{"compound": "hexagonal Sr2Sn3O8", "space_group": "P63mc", "method": "r2SCAN", "remark": "signs depend on the cell's orientation", "d15 [pC/N]": 13.7, "d31 [pC/N]": 2.1, "d33 [pC/N]": -3.7}
{"compound": "rhombohedral InAsO3", "space_group": "R3m", "method": "r2SCAN", "remark": "signs depend on the cell's orientation", "d15 [pC/N]": -25.2, "d22 [pC/N]": 9.6, "d31 [pC/N]": -1.7, "d33 [pC/N]": 0.6}
{"compound": "cubic Sn2ClF3", "space_group": "P213", "method": "r2SCAN", "remark": "signs depend on the cell's orientation", "d14 [pC/N]": -37.5}
{"compound": "triclinic ZnInGaSe2S2", "space_group": "P1", "method": "r2SCAN", "remark": "signs depend on the cell's orientation", "d11 [pC/N]": -0.8, "d12 [pC/N]": 0.4, "d13 [pC/N]": 0.0, "d14 [pC/N]": 4.0, "d15 [pC/N]": -2.2, "d16 [pC/N]": 0.4}